Relaxed structures from a DFT study of Cd on Al's site in InAl3P4 (P-43m)

They can include metastable forms and reference structures, such as a clean host or a free molecule. Learned potentials proposed many of the starting structures, and made any amorphous part.

A periodic cell (Al17CdIn6P24, charge +1, net moment 2 μB), relaxed in DD-RSH-CAM:
48
Lattice="-5.5794 -5.5794 5.5794 -5.5794 5.5794 5.5794 -5.5794 0 -11.1589" pbc="T T T"
P -7.218 1.387 -6.952
Al -8.299 -2.779 -5.622
In -11.154 -0.017 -5.567
In -5.543 0.016 -5.603
Al -8.441 2.804 -5.534
P -9.527 -4.19 -4.202
P -7.013 -1.448 -4.137
P -9.736 1.443 -4.095
Cd -11.16 -2.816 -2.793
Al -2.789 -0.013 -2.79
Al -8.298 0.051 -2.819
Al -11.161 2.808 -2.791
P -7.011 -4.13 -1.462
P -4.117 -1.465 -1.461
P -12.585 1.447 -1.485
P -7.004 1.484 -1.461
P -9.688 4.129 -1.474
P -9.516 -1.374 -1.383
Al -8.296 -2.816 0.034
In -11.166 -0.015 -0.016
In -5.584 -0.009 -0.01
In -0.034 0.017 0.019
Al -8.362 2.795 -0.015
P -9.679 -4.126 1.446
P -12.591 -1.488 1.437
P -9.687 1.455 1.444
P -7.021 -1.443 1.479
P -1.472 -1.446 1.472
P -4.152 1.451 1.463
P -7.042 4.116 1.459
Al -11.133 -2.799 2.768
Al -5.61 -2.797 2.81
Al -13.879 -0.036 2.796
Al -8.372 -0.003 2.79
Al -2.863 -0.036 2.782
Al -11.147 2.788 2.783
Al -5.6 2.787 2.799
P -7.062 -4.123 4.135
P -4.149 -1.491 4.144
P -9.721 -1.448 4.099
P -7.057 1.453 4.139
P -4.148 4.128 4.134
Al -8.446 -2.814 5.548
In -11.154 -0.009 5.587
Al -8.379 2.796 5.596
P -7.225 -1.375 6.967
P -9.738 1.486 7.043
Al -8.443 0.053 8.397

A periodic cell (Al17CdIn6P24, charge -1), relaxed in DD-RSH-CAM:
48
Lattice="-5.5794 -5.5794 5.5794 -5.5794 5.5794 5.5794 -5.5794 0 -11.1589" pbc="T T T"
P -9.723 -1.493 -7.008
P -7.147 1.363 -6.956
Al -8.34 -2.824 -5.585
In -5.606 -0.023 -5.569
Al -8.402 2.755 -5.571
In -11.133 5.555 -5.592
P -9.597 -4.217 -4.201
P -7.041 -1.479 -4.091
P -9.723 1.446 -4.099
Cd -11.162 -2.794 -2.791
Al -5.588 -2.792 -2.763
Al -8.342 0.023 -2.764
Al -2.792 0.002 -2.789
Al -11.16 2.791 -2.79
P -12.598 1.449 -1.48
P -7.005 1.491 -1.457
P -9.7 4.13 -1.461
P -7.049 -4.131 -1.45
P -4.124 -1.451 -1.449
P -9.59 -1.375 -1.374
Al -8.344 -2.764 0.023
In -11.14 0.008 0.002
In -5.585 0.003 0.006
Al -8.373 2.799 -0.006
P -9.691 -4.138 1.439
P -12.596 -1.49 1.428
P -7.038 4.132 1.448
P -7.023 -1.444 1.494
P -1.462 -1.447 1.463
P -9.708 1.487 1.471
P -4.115 1.451 1.453
Al -11.142 -2.792 2.757
Al -5.601 -2.791 2.822
Al -13.916 -0.031 2.758
Al -8.371 0.026 2.79
Al -2.827 -0.03 2.821
Al -5.577 2.79 2.765
P -7.05 -4.137 4.141
P -9.718 -1.448 4.085
P -7.036 1.489 4.108
P -4.118 4.099 4.091
Al -8.398 -2.765 5.558
In -11.153 0.004 5.571
In -5.599 0.009 5.572
Al -8.369 2.799 5.589
P -7.149 -1.373 6.951
P -9.736 1.49 7.039
Al -8.396 0.023 8.343

A periodic cell (Al17CdIn6P24, net moment 1 μB), relaxed in DD-RSH-CAM with forces of up to 0.14 eV/Å left:
48
Lattice="-5.5794 -5.5794 5.5794 -5.5794 5.5794 5.5794 -5.5794 0 -11.1589" pbc="T T T"
P -7.056 -1.446 -9.679
P -7.159 1.356 -6.936
Al -8.314 -2.775 -5.6
In -5.58 -0.011 -5.575
Al -8.417 2.76 -5.557
P -9.547 -4.208 -4.197
P -7.012 -1.471 -4.105
P -9.735 1.447 -4.097
Cd -11.248 -2.77 -2.774
Al -8.323 0.03 -2.805
Al -2.794 -0.006 -2.788
Al -11.164 2.794 -2.787
P -4.124 -1.46 -1.455
P -12.602 1.445 -1.477
P -7.013 1.48 -1.462
P -9.699 4.127 -1.466
P -7.015 -4.138 -1.445
P -9.542 -1.407 -1.398
Al -8.315 -2.806 0.036
In -11.156 -0.023 -0.026
In -5.582 0.003 0.002
In -0.035 0.006 0.015
Al -8.369 2.796 -0.013
P -9.69 -4.133 1.45
P -12.605 -1.488 1.427
P -9.697 1.454 1.442
P -7.025 -1.444 1.485
P -4.133 1.46 1.464
P -7.042 4.128 1.451
Al -11.146 -2.793 2.762
Al -5.606 -2.792 2.821
Al -13.887 -0.04 2.806
Al -8.371 0.013 2.792
Al -2.844 -0.021 2.824
Al -11.153 2.773 2.797
Al -5.591 2.805 2.787
P -7.067 -4.123 4.141
P -9.724 -1.452 4.086
P -7.046 1.487 4.111
P -4.155 -1.487 4.151
Al -8.421 -2.767 5.561
In -11.142 -0.01 5.586
In -5.604 0.016 5.57
Al -8.375 2.798 5.59
P -7.169 -1.358 6.939
P -9.741 1.494 7.043
Al -8.412 0.037 8.35
P -9.705 -1.447 9.707

A periodic cell (Al17CdIn6P24, charge +3), relaxed in DD-RSH-CAM:
48
Lattice="-5.5794 -5.5794 5.5794 -5.5794 5.5794 5.5794 -5.5794 0 -11.1589" pbc="T T T"
P -7.047 -1.431 -9.684
P -9.718 4.136 -7.005
P -7.267 1.417 -6.939
Al -8.28 -2.756 -5.67
In -11.151 -0.042 -5.557
In -5.525 0.042 -5.615
Al -8.457 2.829 -5.493
P -9.478 -4.154 -4.213
P -7.02 -1.445 -4.158
P -9.759 1.442 -4.091
Cd -11.161 -2.846 -2.797
Al -8.299 0.046 -2.848
Al -2.788 -0.03 -2.789
Al -11.159 2.831 -2.791
Al -5.556 2.764 -2.8
P -6.997 -4.127 -1.46
P -4.118 -1.478 -1.472
P -12.557 1.445 -1.491
P -7.018 1.472 -1.463
P -9.691 4.144 -1.476
P -9.487 -1.377 -1.368
Al -8.281 -2.851 0.043
In -11.166 -0.038 -0.023
In -5.579 -0.015 -0.015
In -0.055 0.042 0.029
Al -8.356 2.803 -0.029
P -9.678 -4.123 1.459
P -12.584 -1.478 1.456
P -7.016 -1.444 1.465
P -9.658 1.462 1.454
P -4.168 1.454 1.464
P -7.037 4.106 1.473
Al -5.612 -2.809 2.796
Al -13.867 -0.031 2.817
Al -8.374 -0.044 2.791
Al -2.872 -0.03 2.76
Al -11.152 2.789 2.772
Al -5.599 2.787 2.813
P -7.062 -4.116 4.125
P -9.728 -1.454 4.112
P -4.156 -1.479 4.126
P -7.086 1.455 4.137
Al -8.462 -2.85 5.538
In -11.157 -0.013 5.59
Al -8.383 2.803 5.614
P -7.26 -1.378 6.952
P -9.728 1.479 7.046
Al -8.441 0.055 8.421

A periodic cell (Al17CdIn6P24, charge +2, net moment 3 μB), relaxed in DD-RSH-CAM:
48
Lattice="-5.5794 -5.5794 5.5794 -5.5794 5.5794 5.5794 -5.5794 0 -11.1589" pbc="T T T"
P -7.224 1.361 -6.943
Al -8.302 -2.77 -5.621
In -11.156 -0.014 -5.567
In -5.517 0.014 -5.598
Al -8.44 2.809 -5.534
P -9.528 -4.209 -4.208
P -7.014 -1.441 -4.139
P -9.734 1.446 -4.095
Cd -11.16 -2.795 -2.789
Al -2.786 -0.011 -2.791
Al -8.296 0.05 -2.817
Al -11.164 2.802 -2.788
P -7.011 -4.115 -1.47
P -4.111 -1.458 -1.461
P -12.592 1.445 -1.482
P -6.998 1.494 -1.456
P -9.687 4.119 -1.472
P -9.517 -1.379 -1.383
Al -8.293 -2.816 0.039
In -11.162 -0.01 -0.014
In -5.588 -0.021 -0.017
In -0.056 0.012 0.013
Al -8.358 2.797 -0.01
P -12.587 -1.487 1.432
P -9.678 1.459 1.443
P -9.674 -4.122 1.453
P -1.472 -1.457 1.469
P -7.017 -1.437 1.484
P -4.149 1.47 1.477
P -7.043 4.124 1.459
Al -11.132 -2.797 2.765
Al -5.609 -2.798 2.81
Al -13.875 -0.053 2.808
Al -2.868 -0.058 2.769
Al -8.372 -0.005 2.79
Al -11.135 2.789 2.777
Al -5.618 2.791 2.804
P -7.064 -4.119 4.129
P -4.156 -1.491 4.149
P -9.724 -1.442 4.092
P -7.066 1.454 4.14
P -4.147 4.13 4.136
Al -8.446 -2.813 5.536
In -11.151 -0.015 5.587
Al -8.383 2.791 5.595
P -7.224 -1.379 6.963
P -9.743 1.49 7.039
Al -8.446 0.048 8.394
